Simulation summary

According to Boltzmann equation in r²SCAN+U, MgFeCrO$_{4}$ [Imma] has a coherence fraction κ$_{C}$/κ$_{L}$ at 300 K (r2SCAN+U, BTE) of 1.33 % and a mean fractional phonon linewidth ⟨Γ/ω⟩ at T = 300 K from r²SCAN+U of 0.9 %.
According to Boltzmann equation in r²SCAN+U, CuZn$_{2}$(AsO$_{4}$)$_{2}$ [P-1] has a coherence fraction κ$_{C}$/κ$_{L}$ at 300 K (r2SCAN+U, BTE) of 5.00 % and an average phonon linewidth-to-frequency ratio at 300 K from the Boltzmann transport equation with r2SCAN+U of 2.00 %.
At the Boltzmann equation in r²SCAN+U level, HfVO$_{4}$ [C2/m] shows a coherence fraction κ$_{C}$/κ$_{L}$ at 300 K (r2SCAN+U, BTE) of 4.35 % and an average phonon linewidth-to-frequency ratio at 300 K from the Boltzmann transport equation with r2SCAN+U of 2.28 %.
According to Boltzmann equation in r²SCAN+U, BiNiO(AsO$_{4}$) [P-1] has a coherence fraction κ$_{C}$/κ$_{L}$ at 300 K (r2SCAN+U, BTE) of 4.91 % and an average phonon linewidth-to-frequency ratio at 300 K from the Boltzmann transport equation with r2SCAN+U of 1.92 %.